First-principles data

Q: What does ωB97X-D3(BJ) give for the gas-phase reaction Si(CH3)3(OCH3) + HOSiH2OSiH2OH → Si(CH3)3(OSiH2OSiH2OH) + CH3OH (second reactant: a molecular model of a pair of neighbouring silanols; surface modeled: silica)?
A: The Si–O bond distance (reacting bond, first reactant) is 1.66 Å, the Mayer bond order of the reacting Si-O bond in the first reactant is 1.12, the Hirshfeld partial charge on the Si atom of the first reactant is 0.43 e, the H-O distance (shorter reacting bond in the second reactant) is 0.96 Å, the H-O Mayer bond order (shorter reacting bond in the second reactant) is 0.94 and the H-O distance (longer reacting bond in the second reactant) is 0.97 Å.

Task: estimate the ωB97X-D3(BJ) result for the reactant complex of the gas-phase reaction CH3C(O)OH + SiH(NH2)3 → H2 + Si(NH2)3(OC(O)(CH3)) (singlet; second reactant: a molecular model of a hydride on nitride; surface modeled: silicon nitride).
Answer: d(Si–O) for the bond formed by the reaction 3.79 Å and Mayer bond order of the Si–O bond formed in the reaction 0.00

Task: estimate the B3LYP-D4/C-PCM result for the second transition state in the aqueous cleavage of the Si-O bond of Si(OH)3-OSiF3 (a cluster model of SiO2) by HF2⁻ (3 further explicit waters, etchant at 1 mol/L, associative path; at this point: Si-O breaks and H transfer).
Answer: Si–O_LG distance (LG: leaving group) 2.345 Å and magnitude of the unstable-mode frequency 119 cm-1

Q: What does B3LYP-D4/C-PCM give for the second transition state in the aqueous cleavage of the Si-O bond of Si(CH3)(OH)2-OSiH3 (a cluster model of a low-k organosilicate) by NH3 (3 further explicit waters, etchant at 1 mol/L, associative path; at this point: Si-O breaks)?
A: The Si–O_LG distance (LG: leaving group) is 2.648 Å and the magnitude of the unstable-mode frequency is 102 cm-1.

Q: What does B3LYP-D4/C-PCM give for the second intermediate in the aqueous cleavage of the Si-O bond of Si(OH)3-OCH3 (a cluster model of deposited SiO2) by HF2⁻ (3 further explicit waters, etchant at 1 mol/L, associative path; at this point: adduct)?
A: The Si–O_LG distance (LG: leaving group) is 2.058 Å, the new-bond length d(Si–F) is 1.682 Å and the angle between the newly formed bond and the leaving-group bond is 176 degrees.

Q: What does B3LYP-D4/C-PCM give for the third transition state in the aqueous cleavage of the Si-O bond of Si(NH2)3-OSiH3 (a cluster model of silicon oxynitride) by HF (3 further explicit waters, etchant at 1 mol/L, associative path; at this point: Si-F forms)?
A: The Si–O_LG distance (LG: leaving group) is 1.674 Å, the magnitude of the unstable-mode frequency is 91 cm-1, the incipient Si–F bond length is 2.598 Å and the attack angle relative to the bond to the leaving group is 78 degrees.

Q: What does B3LYP-D4/C-PCM give for the intermediate in the aqueous cleavage of the Si-O bond of Si(OSiH3)3-OH (a cluster model of SiO2) by HO2⁻ (keeping its O-O bond) (3 further explicit waters, etchant at 1 mol/L, associative path; at this point: adduct)?
A: The Si–O_LG distance (LG: leaving group) is 1.676 Å.

Task: estimate the B3LYP-D4/C-PCM result for the third intermediate in the aqueous cleavage of the Si-O bond of SiF3-OSi(NH2)3 (a cluster model of silicon oxynitride) by HF2⁻ (3 further explicit waters, etchant at 1 mol/L, associative path; at this point: adduct).
Answer: Si–O_LG distance (LG: leaving group) 1.719 Å